{"formula": "Cu2LaMg6", "sg": "P4/mmm", "xc": "HSEsol", "density of states within about 0.4 eV of the Fermi energy [states/eV per atom]": 0.454}
{"formula": "ZrTiPd14", "sg": "P4/mmm", "case": "neutral Pd vacancy (site 4 of 5), 32-atom cell", "xc": "HSEsol", "density of states within about 0.4 eV of the Fermi energy [states/eV per atom]": 0.534}
{"formula": "AlCoRuHf", "sg": "F-43m", "case": "tin atom occupying an aluminum lattice site (Sn(Al)), on 1 of 8 sublattice sites", "xc": "LDA", "density of states within about 0.4 eV of the Fermi energy [states/eV per atom]": 0.391}
{"formula": "SrBa4B3N6", "sg": "Im-3m", "case": "neutral interstitial oxygen atom (O(i)), 28 atoms/cell", "xc": "LDA", "density of states within about 0.4 eV of the Fermi energy [states/eV per atom]": 0.001}
{"formula": "RhPt2Zn", "sg": "Cmmm", "case": "neutral Zn-on-Pt antisite, 32-atom cell", "xc": "PBEsol", "density of states within about 0.4 eV of the Fermi energy [states/eV per atom]": 0.732}
{"formula": "Ca3PbAg4Bi4", "sg": "Cm", "xc": "WC", "density of states within about 0.4 eV of the Fermi energy [states/eV per atom]": 0.128}
{"formula": "Ag2NiCo5", "sg": "Cm", "case": "indium atom occupying a silver lattice site (In(Ag)) (next to 2 Ag and 11 Co), on 1 of 6 sublattice sites", "xc": "r2SCAN", "density of states within about 0.4 eV of the Fermi energy [states/eV per atom]": 0.881, "near-EF spin polarization [%]": -69.07, "net spin magnetic moment per cell [Bohr magnetons]": 29.19, "maximum spin magnetic moment on a single atom [Bohr magnetons]": 1.964}
{"formula": "MgSc6Ir5", "sg": "Immm", "xc": "PBEsol", "density of states within about 0.4 eV of the Fermi energy [states/eV per atom]": 0.369, "VRH shear modulus G [GPa]": 69.07, "VRH-averaged elastic modulus E [GPa]": 180.1, "isotropic Poisson ratio (VRH)": 0.304, "speed of sound (longitudinal, polycrystalline) [km s⁻¹]": 4.861, "transverse elastic wave velocity in the polycrystal [km s⁻¹]": 2.581}
{"formula": "Hf3S3Se2Te", "sg": "P3m1", "case": "neutral Hf vacancy (next to 3 S), 36-atom cell", "xc": "HSE06+D3(BJ)", "density of states within about 0.4 eV of the Fermi energy [states/eV per atom]": 0.062}
{"formula": "L10 PtCo", "sg": "P4/mmm", "case": "arsenic atom occupying a cobalt lattice site (As(Co)), on 1 of 16 sublattice sites", "xc": "WC", "density of states within about 0.4 eV of the Fermi energy [states/eV per atom]": 1.153, "near-EF spin polarization [%]": -60.22, "maximum spin magnetic moment on a single atom [Bohr magnetons]": 1.947}
{"formula": "Pd4La2GeAs3", "sg": "C222", "case": "phosphorus atom occupying an arsenic lattice site (P(As)) (5-fold site), on 1 of 9 sublattice sites", "xc": "rev-vdW-DF2", "density of states within about 0.4 eV of the Fermi energy [states/eV per atom]": 0.415}
{"formula": "Sr10Si10O", "sg": "C2/m", "case": "calcium atom occupying a strontium lattice site (Ca(Sr)) (14-fold site), on 1 of 20 sublattice sites", "xc": "HISS+SOC", "density of states within about 0.4 eV of the Fermi energy [states/eV per atom]": 0.219}
{"formula": "CuPt4La2Si3", "sg": "C222", "case": "ruthenium atom occupying a platinum lattice site (Ru(Pt)) (site 1 of 3), on 1 of 12 sublattice sites", "xc": "HSE06", "density of states within about 0.4 eV of the Fermi energy [states/eV per atom]": 0.360}
{"formula": "AgReF6", "sg": "R-3", "xc": "r2SCAN", "density of states within about 0.4 eV of the Fermi energy [states/eV per atom]": 0.472, "near-EF spin polarization [%]": 100}
{"formula": "Ga7MgBa2", "sg": "P-4m2", "xc": "TM", "density of states within about 0.4 eV of the Fermi energy [states/eV per atom]": 0.302}
{"formula": "PdLaSi", "sg": "P63/mmc", "xc": "r²SCAN+SOC", "density of states within about 0.4 eV of the Fermi energy [states/eV per atom]": 0.721}
{"formula": "orthorhombic CuSrO2", "case": "tin atom occupying a copper lattice site (Sn(Cu)), on 1 of 8 sublattice sites", "xc": "PBEsol", "density of states within about 0.4 eV of the Fermi energy [states/eV per atom]": 0.235}
{"formula": "AlGaPt2Sr2", "sg": "C2/c", "case": "neutral native aluminum interstitial (Al(i)), 24 atoms/cell", "xc": "HSE06", "density of states within about 0.4 eV of the Fermi energy [states/eV per atom]": 0.449}
{"formula": "AlAu", "sg": "Pnma", "case": "zinc atom occupying an aluminum lattice site (Zn(Al)), 25% Zn doping", "xc": "r2SCAN", "density of states within about 0.4 eV of the Fermi energy [states/eV per atom]": 0.214}
{"formula": "rock-salt InP", "case": "hafnium atom occupying an indium lattice site (Hf(In)), 25% Hf doping", "xc": "PBEsol", "density of states within about 0.4 eV of the Fermi energy [states/eV per atom]": 0.289}
{"formula": "PdCu4", "sg": "C2/m", "case": "Au substituting for Pd, 1 in 6", "xc": "HSE06", "density of states within about 0.4 eV of the Fermi energy [states/eV per atom]": 0.236}
{"formula": "BiY4AsTe2", "sg": "P2/m", "xc": "LDA", "density of states within about 0.4 eV of the Fermi energy [states/eV per atom]": 0.400}
{"formula": "Y2TiPd9", "sg": "P4/mmm", "case": "neutral Y interstitial, 24-atom cell", "xc": "r2SCAN", "remark": "doubtful: the cell's symmetry or starting geometry may have kept it from a lower structure", "density of states within about 0.4 eV of the Fermi energy [states/eV per atom]": 0.325}
{"formula": "Ru6MoNb", "sg": "P4/mmm", "case": "tungsten atom occupying a niobium lattice site (W(Nb)), on 1 of 4 sublattice sites", "xc": "MS-B86bl", "density of states within about 0.4 eV of the Fermi energy [states/eV per atom]": 0.973}
{"formula": "D019 Co3Mo", "case": "niobium atom occupying a cobalt lattice site (Nb(Co)), on 1 of 18 sublattice sites", "xc": "r2SCAN", "density of states within about 0.4 eV of the Fermi energy [states/eV per atom]": 0.787, "near-EF spin polarization [%]": -2.28, "net spin magnetic moment per cell [Bohr magnetons]": 11.83, "maximum spin magnetic moment on a single atom [Bohr magnetons]": 1.099}
{"formula": "Sc4AsBi3", "sg": "Cmmm", "case": "neutral bismuth vacancy defect (Vac(Bi)) (site 2 of 2), 32 atoms/cell", "xc": "v2-sregTM", "density of states within about 0.4 eV of the Fermi energy [states/eV per atom]": 0.326}
{"formula": "Pd5Si", "sg": "Cmcm", "xc": "mBEEF", "density of states within about 0.4 eV of the Fermi energy [states/eV per atom]": 0.646}
{"formula": "Cu3AsS4", "sg": "I-42m", "xc": "LDA", "density of states within about 0.4 eV of the Fermi energy [states/eV per atom]": 0.208}
{"formula": "Co2Sc5As", "sg": "Fmmm", "case": "neutral arsenic-on-cobalt antisite defect (As(Co)), 32 atoms/cell", "xc": "OFR2", "density of states within about 0.4 eV of the Fermi energy [states/eV per atom]": 0.916}
{"formula": "U2AsN2", "sg": "P-3m1", "case": "silicon atom occupying an arsenic lattice site (Si(As)), 25% Si doping", "xc": "AM05+SOC", "density of states within about 0.4 eV of the Fermi energy [states/eV per atom]": 1.445, "net spin magnetic moment per cell [Bohr magnetons]": 7.346, "maximum spin magnetic moment on a single atom [Bohr magnetons]": 0.954, "highest atom-resolved orbital moment mL in absolute value [Bohr magnetons]": 1.505}
{"formula": "ordered Hf3In0.5Al0.5", "sg": "P4/mmm", "case": "neutral hafnium vacancy defect (Vac(Hf)) (next to 8 Hf and 4 In), 32 atoms/cell", "xc": "HSE06", "density of states within about 0.4 eV of the Fermi energy [states/eV per atom]": 0.726}
{"formula": "AuIr2Ta2", "sg": "P4/mbm", "xc": "vdW-DF3-opt2", "density of states within about 0.4 eV of the Fermi energy [states/eV per atom]": 0.613}